DFT results

Task: estimate the HSE06 on r2SCAN geometries result for an In atom (with a share of the trapped electrons; neighbours O at 2.17, 2.23, 2.25 and 2.35 Å; nearest metal Ga at 2.70 Å; 1.94 Å from the defect) at an O vacancy (charge 0; the missing O was bonded to 1 In, 1 Ga and 1 Zn; nearest metals Ga at 1.5 Å, In at 1.9 Å, Zn at 3.0 Å, Zn at 3.4 Å and Zn at 3.7 Å) in amorphous InGaZnO₄ with a low mass density of 5.24 g cm⁻³ (remark: such values missed their lab check, which had only other elements; a learned potential made the glass).
Answer: C_Q(¹¹⁵In) 297 MHz and ηQ 0.26

Q: What does HISS + transition-state theory with a kT/h prefactor give for an O vacancy near the interface of Hf₀.₅Zr₀.₅O₂ on SiO₂ on Si(001) (0.1 Å into the amorphous SiO2 from interface 2, the first interface of SiO2 with Hf0.5Zr0.5O2, total charge +2, reaction: H in the O vacancy + H on a nearby anion → the vacancy + H2) (remark: one path at one site in one model; more than one step, with one saddle converged; not checked against measurements)?
A: The log10 kf (kf in s⁻¹, ZPE-corrected) at 125 °C is 8.5, the log10 kf (kf in s⁻¹, ZPE-corrected) at 400 °C is 10.5, the log10 of the ZPE-corrected reverse rate constant in s⁻¹ at 125 °C is -4.0 and the log10 of the ZPE-corrected reverse rate constant in s⁻¹ at 400 °C is 3.1.

Task: estimate the LAK on r2SCAN geometries result for an O atom (bonded to 4 In; 2.96 Å from the defect) (the higher in coupling of 2 such) at an O vacancy (charge 0; the missing O was bonded to 3 In; nearest metals In at 1.7 Å, In at 2.1 Å, In at 2.1 Å, In at 3.1 Å and In at 3.6 Å) in amorphous InGaZnO_x (In/Ga/Zn molar ratio 10/1/1) (remark: such values missed their lab check; a learned potential made the glass; the sign means little, as η is near 1).
Answer: C_Q (e²qQ/h) of ¹⁷O -1.80 MHz

Q: What does DFT (r2SCAN) give for IrGe (No. 62) (r2SCAN-optimized geometry with lattice parameters b < a < c)?
A: The Sharvin conductance per unit area through the (111) plane is 0.747 ×10¹⁵ S/m².